## HfZr2C2 (C2/c, monoclinic)
the RPA on formation and cohesion (on r2SCAN's orbitals) results
remark: from hcp Zr
ΔE_f^RPA: -0.84 eV/atom

## arsenopyrite-type FeAsSe
the RPA on formation and cohesion (on r2SCAN's orbitals) results
remark: from grey As
ΔE_f^RPA: -0.36 eV/atom

## La5InSe4 (I4/m, tetragonal)
the RPA on formation and cohesion (on r2SCAN's orbitals) results
ΔE_f^RPA: -1.78 eV/atom

## Pt3Ge4 (R-3m, rhombohedral)
the RPA on formation and cohesion (on r2SCAN's orbitals) results
ΔE_f^RPA: -0.32 eV/atom
RPA atomization energy per atom: 4.92 eV/atom